Crystal; Case; Functional; Remark; Result
the gas-phase reaction Ti(NMe2)(OMe)3 → Ti(OMe)3 + NMe2; -; ωB97M-V//PBE0-D3(BJ); "not checked against measurements; unsure, as CCSD(T) disagrees"; "bond dissociation enthalpy at 298 K 276.3 kJ/mol; Gibbs energy of reaction at 298 K and 1 bar 212 kJ/mol; Gibbs energy of reaction at 500 K and 1 bar 167 kJ/mol; Gibbs energy of reaction at 700 K and 1 bar 123 kJ/mol"
the gas-phase ion-pair formation e⁻ + GeHBr3 → GeBr3⁺ + H⁻ + e⁻; -; r2SCAN-D4//ωB97X-D3(BJ); not checked against measurements; thermochemical threshold energy at 0 K 10.50 eV
CHNH₂/TiSi(210) (Si termination, lattice parameters b < c < a); -; RPBE//rev-vdW-DF2; the same calculation in rev-vdW-DF2 missed its lab check; formation energy (against CH4(g), NH3(g) and H2(g)) 1.49 eV
isolated neutral Ca–Cd diatomic system; lowest electronic state found, relative to the separate atoms; scalar-relativistic CCSD(T); not checked against measurements; "interaction energy (1.3 Å apart) 45.45 eV; interaction energy (1.4 Å apart) 32.09 eV; interaction energy (1.5 Å apart) 23.06 eV; interaction energy (1.6 Å apart) 16.93 eV; interaction energy (1.8 Å apart) 9.461 eV; interaction energy (2 Å apart) 5.589 eV"